First-principles data

the gas-phase dissociative ionization e⁻ + tBuSH → CH3C(CH2)(CH3)SH + H⁺ + 2 e⁻, parent molecule: tert-butanethiol by B2GP-PLYP-D3(BJ)//ωB97X-D3(BJ) (remark: not checked against measurements) => thermochemical threshold energy at 0 K 17.76 eV
gas-phase ion-pair formation e⁻ + SiH3(OMe) → SiH3⁻ + OCH3⁺ (rearranged) + e⁻ by r2SCAN-D4//ωB97X-D3(BJ) (remark: not checked against measurements) => thermochemical threshold energy at 0 K 10.51 eV
dissociative attachment process e + WH2F2 → H + WHF2⁻ in the gas phase by ωB97M-V//ωB97X-D3(BJ) (remark: not checked against measurements; a ground state's spin is unsure) => thermochemical threshold energy at 0 K 1.82 eV
the gas-phase ion-pair formation e⁻ + Al(CF3)Cl → AlCl⁺ + CF3⁻ + e⁻ by PBE0-D3(BJ)//ωB97X-D3(BJ) (remark: not checked against measurements) => thermochemical threshold energy at 0 K 8.93 eV
the gas-phase ion-pair formation e⁻ + nBuOH → CH3CH2CH2CH2O⁺ (rearranged) + H⁻ + e⁻, parent molecule: 1-butanol by r2SCAN-D4//ωB97X-D3(BJ) (remark: not checked against measurements) => thermochemical threshold energy at 0 K 9.62 eV
the gas-phase dissociative ionization e⁻ + W(CO)3(NH3) → W(CO)2(NH3)⁺ + CO + 2 e⁻ by B2GP-PLYP-D3(BJ)//ωB97X-D3(BJ) (remark: not checked against measurements) => thermochemical threshold energy at 0 K 9.75 eV
gas-phase dissociative ionization e⁻ + NEt3 → CH3CH2N(CH2)CH2CH3⁺ + CH3 + 2 e⁻, parent molecule: triethylamine by PBE0-D3(BJ)//ωB97X-D3(BJ) => thermochemical threshold energy at 0 K 8.59 eV
SrI + I⁻ channel of DEA to gaseous SrI2 by CCSD(T)//ωB97X-D3(BJ) (remark: not checked against measurements) => thermochemical threshold energy at 0 K 0.67 eV
gas-phase dissociative electron attachment e⁻ + Ru(Me-amd)2 → Ru(Me-amd)⁻ + Me-amd, Me-amd: N,N'-dimethylacetamidinato by B2GP-PLYP-D3(BJ)//ωB97X-D3(BJ) (remark: not checked against measurements) => thermochemical threshold energy at 0 K 4.16 eV
ion-pair process e⁻ + Ir(CO)2(NO) → [Ir(CO)(NO)]⁻ + [CO]⁺ + e⁻ (gas phase) by PBE0-D3(BJ)//ωB97X-D3(BJ) (remark: not checked against measurements) => thermochemical threshold energy at 0 K 14.17 eV
gas-phase dissociative electron attachment e⁻ + RuCp(allyl)(CO) → RuCp(CO)⁻ + allyl by r2SCAN-D4//ωB97X-D3(BJ) (remark: not checked against measurements) => thermochemical threshold energy at 0 K 2.11 eV
formation of a rearranged CF3CFC(O)CF(CF3)2⁺ ion via e⁻ + C6F12O → CF3CFC(O)CF(CF3)2⁺ + F + 2e⁻ in the gas phase, parent molecule: perfluoro(2-methyl-3-pentanone) by B2GP-PLYP-D3(BJ)//ωB97X-D3(BJ) (remark: this method's mean absolute error is over its lab check's limit) => thermochemical threshold energy at 0 K 13.91 eV
process e⁻ + Mn(OH)2 → Mn(OH) + OH⁻ (dissociative attachment, gas phase) by PBE0-D3(BJ)//ωB97X-D3(BJ) (remark: not checked against measurements) => thermochemical threshold energy at 0 K 2.66 eV
gas-phase dissociative electron attachment e⁻ + Si(O)HMe → SiHMe + O⁻ by ωB97M-V//ωB97X-D3(BJ) (remark: not checked against measurements) => thermochemical threshold energy at 0 K 4.93 eV
the gas-phase dissociative ionization e⁻ + NiCl2(NMe3) → NiCl2 + NMe3⁺ + 2 e⁻ by B2GP-PLYP-D3(BJ)//ωB97X-D3(BJ) (remark: not checked against measurements) => thermochemical threshold energy at 0 K 9.19 eV
gas-phase dissociative ionization e⁻ + Si2H5(NiPr2) → SiH3SiH2NCH(CH3)2⁺ (rearranged) + iPr + 2 e⁻, parent molecule: (diisopropylamino)disilane by CCSD(T)//ωB97X-D3(BJ) (remark: not checked against measurements) => thermochemical threshold energy at 0 K 8.14 eV
the gas-phase dissociative electron attachment e⁻ + ZrH3 → ZrH2 + H⁻ by r2SCAN-D4//ωB97X-D3(BJ) (remark: not checked against measurements) => thermochemical threshold energy at 0 K 2.29 eV
gas-phase dissociative electron attachment e⁻ + InPhCl2 → InPhCl + Cl⁻ by ωB97M-V//ωB97X-D3(BJ) (remark: not checked against measurements) => thermochemical threshold energy at 0 K 0.41 eV
electron-induced fragmentation of a free SiCl3(NSi2H6) molecule into SiCl3 + NSi2H6⁺ + 2e⁻ with the ion in a rearranged structure by B2GP-PLYP-D3(BJ)//ωB97X-D3(BJ) (remark: not checked against measurements) => thermochemical threshold energy at 0 K 10.71 eV
the gas-phase dissociative ionization e⁻ + Ni(CO)3(SMe2) → Ni(CO)2(SMe2) + CO⁺ + 2 e⁻ by r2SCAN-D4//ωB97X-D3(BJ) (remark: not checked against measurements) => thermochemical threshold energy at 0 K 15.21 eV
HfCl + Br⁻ channel of DEA to gaseous HfClBr by PBE0-D3(BJ)//ωB97X-D3(BJ) (remark: not checked against measurements) => thermochemical threshold energy at 0 K 1.32 eV
the gas-phase dissociative ionization e⁻ + BH(CO) → B(CO)⁺ + H + 2 e⁻ by B2GP-PLYP-D3(BJ)//ωB97X-D3(BJ) (remark: not checked against measurements) => thermochemical threshold energy at 0 K 13.03 eV
reaction Sb(SiH3)3(g) + e⁻ → Sb(SiH3)2(g) + SiH3⁺(g) + 2e⁻ by r2SCAN-D4//ωB97X-D3(BJ) (remark: not checked against measurements) => thermochemical threshold energy at 0 K 10.72 eV
gas-phase dissociative ionization e⁻ + Mo(NtBu)2(NH2)2 → Mo(NtBu)(NH2)2⁺ + NtBu + 2 e⁻ by B2GP-PLYP-D3(BJ)//ωB97X-D3(BJ) (remark: not checked against measurements) => thermochemical threshold energy at 0 K 11.33 eV
reaction AlF3(CO)(g) + e⁻ → AlF3(g) + CO⁺(g) + 2e⁻ by r2SCAN-D4//ωB97X-D3(BJ) (remark: not checked against measurements) => thermochemical threshold energy at 0 K 14.50 eV
gas-phase dissociative electron attachment e⁻ + SiF4(PMe3) → SiF3(PMe3) + F⁻ by B2GP-PLYP-D3(BJ)//ωB97X-D3(BJ) (remark: not checked against measurements) => thermochemical threshold energy at 0 K 3.17 eV
process e⁻ + TaO(NH2)3 → TaO(NH2)2 + NH2⁻ (dissociative attachment, gas phase) by PBE0-D3(BJ)//ωB97X-D3(BJ) (remark: not checked against measurements) => thermochemical threshold energy at 0 K 3.82 eV
gas-phase ion-pair formation e⁻ + TiCpF → TiCp⁺ + F⁻ + e⁻ by r2SCAN-D4//ωB97X-D3(BJ) (remark: not checked against measurements) => thermochemical threshold energy at 0 K 9.03 eV
gas-phase dissociative electron attachment e⁻ + TaMeCl2 → TaMeCl + Cl⁻ by r2SCAN-D4//ωB97X-D3(BJ) (remark: not checked against measurements; a ground state's spin is unsure) => thermochemical threshold energy at 0 K 1.61 eV
dissociative electron attachment to gas-phase BCl(OH) producing BCl⁻ and OH by ωB97M-V//ωB97X-D3(BJ) (remark: not checked against measurements) => thermochemical threshold energy at 0 K 4.65 eV
gas-phase ion-pair formation e⁻ + MoF5(NHtBu) → MoF4(NHtBu)⁺ + F⁻ + e⁻ by ωB97M-V//ωB97X-D3(BJ) (remark: not checked against measurements) => thermochemical threshold energy at 0 K 8.57 eV
dissociative attachment process e + PbF2 → F + PbF⁻ in the gas phase by ωB97M-V//ωB97X-D3(BJ) (remark: not checked against measurements) => thermochemical threshold energy at 0 K 3.49 eV